Simulation summary

MoCu$_{3}$Zn$_{2}$ [P4/mmm, no. 123]
functional: OFR2
remark: doubtful: it includes the strain energy of another functional's geometry
ΔE$_{f}$: 0.02 eV/atom

W$_{2}$IrNi [Pmmm, no. 47]
functional: LDA
electronic density of states near the Fermi level (within about 0.4 eV): 0.689 states/eV per atom

L12 PtNi3 [Pm-3m], +1% biaxial strain in the (110) plane
functional: MEAM (force field)
remark: without LO-TO splitting
maximum zone-center phonon frequency (no LO-TO splitting): 272 1/cm

CaZr$_{2}$Ni$_{2}$ [I4/mmm, no. 139]
functional: HISS
K$_{0}$: 90 GPa